First-principles data

## Ge(111)/Y2C interface
r2SCAN with HSE06 band edges results
remark: this method failed its lab check
n-type Schottky barrier: 0.47 eV
p-type Schottky barrier: 0.19 eV

## AlSb(001)/Lu interface
r2SCAN with HSE06 band edges results
remark: this method failed a lab check: a barrier's change between two contacts on one III–V crystal; this method failed a lab check: a barrier's change between two nitrides or other such compounds on Si or Ge
n-type Schottky barrier: 0.83 eV
p-type Schottky barrier: 0.74 eV

## monolayer ZrNCl on Ti2CCl2
r2SCAN+rVV10 with HSE06 band edges results
remark: this method failed a lab check: a barrier's change between two contacts, against spectra
n-type Schottky barrier: 0.258 eV
p-type Schottky barrier: 2.623 eV

## TiAl3(001) [I4/mmm] on Sr2Ta2O7(010) [Cmcm]
r2SCAN+rVV10 with HSE06 band edges results
remark: this method failed a lab check: a barrier's change between two metals on one substrate
n-type Schottky barrier: -0.02 eV
p-type Schottky barrier: 4.37 eV

## 6H-SiC(0001)/LaOs2 interface
r2SCAN with HSE06 band edges results
remark: this method failed its lab check
n-type Schottky barrier: 0.40 eV
p-type Schottky barrier: 2.51 eV

## NiSi2 on Si(001), with segregated S
r2SCAN with HSE06 band edges results
remark: this method failed its lab check
n-type Schottky barrier: 0.05 eV
p-type Schottky barrier: 1.07 eV

## HfMo2 on CdZnTe2(001)
r2SCAN with HSE06 band edges results
remark: this method failed its lab check
n-type Schottky barrier: 0.74 eV
p-type Schottky barrier: 0.74 eV

## CuTe(001) [Pmmn] on CdSe(11-20) [P63mc]
r2SCAN+rVV10 with HSE06 band edges results
remark: this method failed a lab check: a barrier's change between two metals on one substrate
n-type Schottky barrier: 0.34 eV
p-type Schottky barrier: 1.12 eV